Calculated properties

Task: estimate the r2SCAN+rVV10 result for MeSO3H adsorbed on hydroxylated anatase TiO2(001), with 4.7 terminal OH per nm² (not dissociated, surface concentration 0.78E14 cm-2) (remark: the real surface's reconstruction is left out; at best metastable, as a reacted form is lower in r2SCAN+rVV10).
Answer: E_def(surface) 0.39 eV, adsorbate distortion energy 0.24 eV, interaction energy (E_int) of the distorted fragments, adsorbate and surface -1.66 eV and nonlocal correlation contribution to the adsorption energy (dispersion) -0.19 eV

Task: estimate the r2SCAN+rVV10 result for H2S adsorbed on Si(100)-(2×1), with one Br on each dimer atom (coverage 0.85 per nm², intact).
Answer: E_def(surface) 0.00 eV, adsorbate distortion energy 0.00 eV, interaction energy (E_int) of the distorted fragments, adsorbate and surface -0.20 eV, nonlocal correlation contribution to the adsorption energy (dispersion) -0.10 eV, change in zero-point vibrational energy on adsorption 0.03 eV and highest harmonic vibrational frequency of the adsorbate 2703 cm-1